{"compound": "surface of dried amorphous SiO2, with exposed Si atoms under strain and 1.4 free OH per square nanometre", "system": "C atom (bonded to 3 H and C) of intact adsorbed acetic acid, coverage 0.69 per nm²", "method": "r²SCAN on r²SCAN+rVV10 geometries", "remark": "one small patch, and a learned potential made the glass; the surface is metastable, as it has a lower form; at best metastable, as a reacted form is lower", "Bader effective charge of carbon in the ground state [e]": -0.01, "Bader charge of C with the core hole (hole charge included) [e]": -1.10, "Bader electron gain ΔN of the adsorbate in response to core ionization (overestimates the transferred charge)": 0.10}
{"compound": "InGaZnO4 (indium gallium zinc oxide)", "space_group": "P2/m", "system": "substitutional iridium impurity at the gallium site (IrGa), Ga and Zn ordered in rows, charge +3, spin 1/2, about Cs symmetry, nucleus: O with 1 Ir at 1.92 Å and 3 In at 2.30 to 2.33 Å, 1.92 Å from the atom with the most spin", "method": "HSE", "¹⁷O A-tensor eigenvalue of smallest magnitude [MHz]": 9.00, "¹⁷O A-tensor eigenvalue of intermediate magnitude [MHz]": 10.0, "principal component of A(¹⁷O) with the largest absolute value [MHz]": -46.5, "core-polarisation term of the isotropic ¹⁷O HFCC [MHz]": 15.1}
{"compound": "m-hafnium(IV) oxide", "system": "molybdenum in an interstitial position (Mo_i)", "method": "DD-RSH-CAM", "minimum Mo–O interatomic distance in charge state 0 [angstrom]": 2.10}
{"compound": "TiI4 adsorbed on bare Ru(0001)", "system": "coverage 0.99 per nm², intact", "method": "r²SCAN+rVV10", "remark": "partly dissociated, with a bond stretched by over 18%; at best metastable, as a reacted form is lower in r2SCAN+rVV10", "min. d(I–Ru), adsorbate I to surface Ru [angstrom]": 2.74, "min. d(Ti–Ru), adsorbate Ti to surface Ru [angstrom]": 2.15, "largest Δd(I-Ti) on adsorption [angstrom]": 0.576}
{"compound": "gaseous TiF3(OMe2)", "system": "name: (dimethyl ether)trifluorotitanium", "method": "ωB97M-V//ωB97X-D3(BJ)", "remark": "not checked against measurements; a ground state's spin is unsure", "adiabatic electron affinity (anion is a weakly bound complex of fragments) [eV]": 0.38}
{"compound": "CH3Br adsorbed on Mo(111)", "method": "detailed balance with unit sticking on optB88-vdW//rev-vdW-DF2", "remark": "the same calculation in rev-vdW-DF2 missed its lab check on binding energies", "log10 k_des(200 °C) in s⁻¹": 7.3, "log10 k_des(300 °C) in s⁻¹": 8.5, "log10 k_des(400 °C) in s⁻¹": 9.4}
{"compound": "clean W(110)", "system": "C atom (in C5MoO5; bonded to O and Mo, and to 3 W of the surface; C-O 1.39 Å, C-Mo 2.22 Å, C-surface W 2.12 to 2.23 Å) of the adsorbed product of the step Mo(CO)6 → Mo(CO)5* + CO*, coverage 0.88 per nm²", "method": "RPBE ΔSCF on r²SCAN+rVV10 geometries", "remark": "not checked against measurements; the product may have lower forms", "C 1s core-level shift (work function of the adsorbate-free surface added) with respect to C bound to O and Mo in gaseous molybdenum hexacarbonyl [eV]": -4.10}